Q: What does r²SCAN give for the (10-10) surface of Zr2InC MAX phase (P63/mmc)?
A: The surface energy γ is 1.76 J/m².

Q: What does r²SCAN+rVV10 give for the (001) facet of HfS6Zr (Pm, no. 6)?
A: The surface energy γ is 0.17 J/m².

Task: estimate the r²SCAN result for the (010) facet of Ca2NbO6Y (P21/c, no. 14).
Answer: surface energy γ 1.22 J/m²

Task: estimate the r²SCAN result for the (011) facet of S2Sc2Te (Immm, no. 71).
Answer: surface energy γ 0.38 J/m²